Within r2SCAN+rVV10, monoclinic Bi₂WO₇ [C2] is found to have a magnetic moment of 0.03 Bohr magnetons per atom.
Within DFT (r2SCAN), orthorhombic scandium(III) telluride [Fddd] is found to have a magnetic moment of 0.00 Bohr magnetons per atom.
hexagonal Fe₇B₃ [P6₃mc] was studied in DFT (PBEsol), where its magnetic moment equals 1.19 Bohr magnetons per atom.
tetragonal BaZrWN₄ [I4̄] was studied in DFT (r2SCAN), where its magnetic moment equals 0.00 Bohr magnetons per atom.
trigonal Cs₅KAsI₃ [P3m1] was studied in DFT (r2SCAN), where its magnetic moment equals 0.00 Bohr magnetons per atom.
Al2RhO5 [P-1] was studied in DFT (r2SCAN) (remark: the magnetic order is undecided), where its magnetic moment equals 0.00 Bohr magnetons per atom.
trigonal vanadium ditelluride [P3̄m1] was studied in r2SCAN+D4 (remark: the magnetic order is undecided), where its magnetic moment equals 0.44 Bohr magnetons per atom.
Within r2SCAN+U, KLaV2O6 [C2] is found to have a magnetic moment of 0.00 Bohr magnetons per atom.
cubic LuOs₂Sn [Fm3̄m] was studied in DFT (r2SCAN), where its magnetic moment equals 0.00 Bohr magnetons per atom.
ZrNb2O7 [C2/c] was studied in DFT (r2SCAN), where its magnetic moment equals 0.00 Bohr magnetons per atom.
Within DFT (r2SCAN), hexagonal Fe₃Ge₂Si [P6/mmm] is found to have a magnetic moment of 0.00 Bohr magnetons per atom.
Within DFT (r2SCAN), tetragonal nickel monocarbide [P4/mbm] is found to have a magnetic moment of 0.00 Bohr magnetons per atom.
Within DFT (r2SCAN), YCu3O6 [P-1] is found to have a magnetic moment of 0.00 Bohr magnetons per atom.
cubic beryllium telluride [F4̄3m] was studied in r2SCAN+rVV10, where its magnetic moment equals 0.00 Bohr magnetons per atom.
tetragonal Mn₂FeS₃ [I4/mmm] was studied in DFT (r2SCAN), where its magnetic moment equals 0.00 Bohr magnetons per atom.
orthorhombic WMnFe₃Ge [Amm2] was studied in r2SCAN+rVV10 (remark: the magnetic order is undecided), where its magnetic moment equals 0.00 Bohr magnetons per atom.
monoclinic Mo₂CoAs₃ [C2/m] was studied in r2SCAN+rVV10 (remark: the magnetic order is undecided), where its magnetic moment equals 0.18 Bohr magnetons per atom.
monoclinic Y₂ZnGeO₆ [Cc] was studied in DFT (r2SCAN), where its magnetic moment equals 0.00 Bohr magnetons per atom.
Within DFT (r2SCAN), trigonal MgHfZn₂ [P3m1] (remark: the magnetic order is undecided) is found to have a magnetic moment of 0.21 Bohr magnetons per atom.
monoclinic La₂HfO₄ [C2/m] was studied in r2SCAN+rVV10, where its magnetic moment equals 0.00 Bohr magnetons per atom.
Within r2SCAN+rVV10, orthorhombic CuTi₂SbO₆ [Cmmm] is found to have a magnetic moment of 0.06 Bohr magnetons per atom.
tetragonal CaYCo₂C₂ [P4̄m2] was studied in DFT (r2SCAN), where its magnetic moment equals 0.00 Bohr magnetons per atom.
Within r2SCAN+rVV10, hexagonal SnMo₃SiN₅ [P6̄2m] is found to have a magnetic moment of 0.00 Bohr magnetons per atom.
rhombohedral BaCa₂MnPHF₄ [R3̄m] was studied in DFT (r2SCAN), where its magnetic moment equals 0.00 Bohr magnetons per atom.
tetragonal MgVCrCuZnSn [P4/mmm] was studied in DFT (r2SCAN), where its magnetic moment equals 0.00 Bohr magnetons per atom.
rhombohedral Y₆Co₁₃Cu₅ [R3̄m] was studied in DFT (PBEsol) (remark: the magnetic order is undecided), where its magnetic moment equals 0.52 Bohr magnetons per atom.
tetragonal Zr₅Al₃C₂ [I4/mmm] was studied in DFT (r2SCAN), where its magnetic moment equals 0.00 Bohr magnetons per atom.
Cr3Fe3Si2P [P-62m] was studied in DFT (r2SCAN), where its magnetic moment equals 0.00 Bohr magnetons per atom.
Within r2SCAN+U+rVV10, monoclinic Bi₂CoO₅ [P2₁/c] is found to have a magnetic moment of 0.00 Bohr magnetons per atom.
Within DFT (r2SCAN), monoclinic BaY₃InSi₂ [Pm] (remark: the magnetic order is undecided) is found to have a magnetic moment of 0.08 Bohr magnetons per atom.
rhombohedral HfNbFe₃Ru [R3m] was studied in DFT (PBEsol), where its magnetic moment equals 0.00 Bohr magnetons per atom.
trigonal LaV₂Cu₂ [P3̄m1] was studied in DFT (r2SCAN) (remark: the magnetic order is undecided), where its magnetic moment equals 0.00 Bohr magnetons per atom.